[LDA + Landauer transport] Mn at the Σ19 (331)[1-10] symmetric tilt grain boundary in fcc Cu, substituting for Cu, 3.59 solute atoms per nm² (remark: the same calculation in r2SCAN missed its lab check on pure metals' clean boundaries; what a magnetic solute adds depends strongly on the functional; may not be converged): RA_↑ = 0.566 fΩ m², specific resistance for spin-down electrons = 1.04 fΩ m²